{"formula": "Ca5Ga19Si", "sg": "I4", "case": "H_i defect", "xc": "r2SCAN", "remark": "in a cell of 25 atoms", "binding energy of one added H atom [eV]": -0.69, "volume that one added H atom takes up [Å³]": 5.4}
{"formula": "TaNiB2", "sg": "Cmcm", "case": "interstitial H", "xc": "r2SCAN", "binding energy of one added H atom [eV]": -1.17, "volume that one added H atom takes up [Å³]": 2.3, "change of the cell's net moment with one H atom added [μB]": 0.07}